Formula; Space group; System; Functional; Remark; Result
CuScSeTe; #160; at the lattice parameters of CuGaSeTe; r2SCAN; -; "mean distance to the nearest neighbour 2.489 Å; mean distance from the Sc site to its 4 nearest neighbours 2.599 Å"
Ge₂Te; #63; at the lattice parameters of Si₂Te; r2SCAN+rVV10; -; "mean distance to the nearest neighbour 2.470 Å; mean distance from the Ge site to its 4 nearest neighbours 2.460 Å"
SrGeTe₂; #123; at the lattice parameters of CaGeTe₂; r2SCAN; -; "mean distance to the nearest neighbour 3.103 Å; mean distance from the Sr site to its 6 nearest neighbours 3.104 Å"
Ta₆ZrRu; #139; at the lattice parameters of Ta₆VRu; r2SCAN; -; "mean distance to the nearest neighbour 2.787 Å; mean distance from the Zr site to its 8 nearest neighbours 2.785 Å"
Ti₄CdC₂As; #187; at the lattice parameters of Hf₄CdC₂As; r2SCAN; -; "mean distance to the nearest neighbour 2.421 Å; mean distance from the Ti site to its 3 nearest neighbours 2.233 Å"
VSn₃S₇Se; #156; -3% biaxial strain parallel to (0001), zero out-of-plane strain; rVV10; -; "mean distance to the nearest neighbour 2.552 Å; shortest distance from Sn to its first shell of neighbours 2.571 Å; longest distance from Sn to its first shell of neighbours 2.687 Å"
Ni₂Cu₂Al₃; #107; +2.4% biaxial strain parallel to (001), zero out-of-plane strain; r2SCAN; -; "mean distance to the nearest neighbour 2.515 Å; shortest distance from Al to its first shell of neighbours 2.451 Å; longest distance from Al to its first shell of neighbours 3.068 Å"
Ca₂Hf₂S₃O₃; #42; at the lattice parameters of Ca₂Ti₂S₃O₃; PBEsol; -; "mean distance to the nearest neighbour 2.175 Å; mean distance from the Hf site to its 2 nearest neighbours 1.955 Å"
InGaP2; P3m1; +1.5% biaxial strain in the (0001) plane, other dimensions held; r2SCAN; -; "mean distance to the nearest neighbour 2.433 Å; shortest distance from In to its first shell of neighbours 2.524 Å; longest distance from In to its first shell of neighbours 2.572 Å"
Rb₄IrS₄; #12; at the lattice parameters of Cs₄IrS₄; PBEsol; -; "mean distance to the nearest neighbour 2.783 Å; mean distance from the Rb site to its first shell of neighbours 3.800 Å"
Ni₂CuIn₂; #164; +3% biaxial strain parallel to (0001), zero out-of-plane strain; r2SCAN; -; "mean distance to the nearest neighbour 2.550 Å; shortest distance from Cu to its first shell of neighbours 2.582 Å; longest distance from Cu to its first shell of neighbours 2.582 Å"
downeyite (selenious anhydride); -; -3.6% [100] uniaxial strain, lateral dimensions fixed; r2SCAN+D3(BJ); -; "mean distance to the nearest neighbour 1.695 Å; shortest distance from O to its first shell of neighbours 1.639 Å; longest distance from O to its first shell of neighbours 1.808 Å"
scheelite-type barium molybdate(VI); -; +3% biaxial strain parallel to (001), zero out-of-plane strain; HSE06; -; "mean distance to the nearest neighbour 1.938 Å; shortest distance from O to its first shell of neighbours 1.766 Å; longest distance from O to its first shell of neighbours 1.766 Å"
Sc₄Ni₃In; #166; at the lattice parameters of Sc₄Pd₃In; r2SCAN; -; "mean distance to the nearest neighbour 2.768 Å; mean distance from the Ni site to its first shell of neighbours 3.042 Å"
MnAl (manganese aluminum); #221; +1% biaxial strain parallel to (110), zero out-of-plane strain; r2SCAN; -; "mean distance to the nearest neighbour 2.629 Å; shortest distance from Mn to its first shell of neighbours 2.629 Å; longest distance from Mn to its first shell of neighbours 2.647 Å"
ZrCd2Sb; I-4m2; on the lattice of ZrZn2Sb; PBEsol; -; "mean distance to the nearest neighbour 2.811 Å; mean distance from the Cd site to its 12 nearest neighbours 2.960 Å"
CrCo₅; #65; at the lattice parameters of CrRh₅; PBEsol; -; "mean distance to the nearest neighbour 2.572 Å; mean distance from the Co site to its 12 nearest neighbours 2.652 Å"
Ba₂GeTe₃; #164; at the lattice parameters of Ba₂SnTe₃; HSE06; -; "mean distance to the nearest neighbour 3.363 Å; mean distance from the Ge site to its 6 nearest neighbours 3.202 Å"
Cd₄Sb₂S; #139; at the lattice parameters of Ca₄Sb₂S; r2SCAN; -; "mean distance to the nearest neighbour 2.774 Å; mean distance from the Cd site to its 2 nearest neighbours 2.777 Å"
SnS (stannous sulfide); #44; +2% [001] uniaxial strain, lateral dimensions fixed; rev-vdW-DF2; doubtful: the cell may not be fully relaxed; "mean distance to the nearest neighbour 2.897 Å; shortest distance from Sn to its first shell of neighbours 2.897 Å; longest distance from Sn to its first shell of neighbours 2.952 Å"
Ir₂Pb₅; #15; at the lattice parameters of Ir₂In₅; r2SCAN; -; "mean distance to the nearest neighbour 2.724 Å; mean distance from the Pb site to its first shell of neighbours 3.062 Å"
Ca₂RuCu₃O₆; #12; at the lattice parameters of Ca₂RuAg₃O₆; r2SCAN; -; "mean distance to the nearest neighbour 2.006 Å; mean distance from the Cu site to its 2 nearest neighbours 1.917 Å"
PdZnO₂; #166; [11̄00], [0001] shear strain component = +3.6%; r2SCAN; -; "mean distance to the nearest neighbour 1.952 Å; shortest distance from O to its first shell of neighbours 1.928 Å; longest distance from O to its first shell of neighbours 2.055 Å"
BaSiF₆ (barium fluosilicate); #148; at the lattice parameters of SrSiF₆; r2SCAN; -; "mean distance to the nearest neighbour 1.827 Å; mean distance from the Ba site to its 6 nearest neighbours 2.751 Å"
Au2In2Bi; P3m1; on the lattice of Au2In2Sb; r2SCAN; -; "mean distance to the nearest neighbour 2.822 Å; mean distance from the Bi site to its 6 nearest neighbours 3.026 Å"
rock-salt YSb; Fm-3m; on the lattice of USb; PBEsol; -; "mean distance to the nearest neighbour 3.046 Å; mean distance from the Y site to its 6 nearest neighbours 3.046 Å"
MoSeTe; #8; -1.5% biaxial strain parallel to (100), zero out-of-plane strain; r2SCAN+rVV10; -; "mean distance to the nearest neighbour 2.587 Å; shortest distance from Te to its first shell of neighbours 2.696 Å; longest distance from Te to its first shell of neighbours 2.711 Å"
Au₂GeSe₃; #36; +1.5% biaxial strain parallel to (100), zero out-of-plane strain; r2SCAN+D3(BJ); -; "mean distance to the nearest neighbour 2.396 Å; shortest distance from Au to its first shell of neighbours 2.436 Å; longest distance from Au to its first shell of neighbours 2.443 Å"
SrSi₄O₉; #188; at the lattice parameters of BaSi₄O₉; r2SCAN; -; "mean distance to the nearest neighbour 1.711 Å; mean distance from the Sr site to its 6 nearest neighbours 2.735 Å"
Rb₂VCl₂Br₄; #139; ↑↑↓; PBEsol; -; mean distance to the nearest neighbour 2.656 Å
CuCNS; #186; [0001], [112̄0] shear strain component = +3.38%; HSE06; -; "mean distance to the nearest neighbour 1.476 Å; shortest distance from S to its first shell of neighbours 1.656 Å; longest distance from S to its first shell of neighbours 1.656 Å"
MoZrNbN₂; #160; at the lattice parameters of HfZrNbN₂; r2SCAN; -; "mean distance to the nearest neighbour 2.221 Å; mean distance from the Mo site to its 3 nearest neighbours 2.161 Å"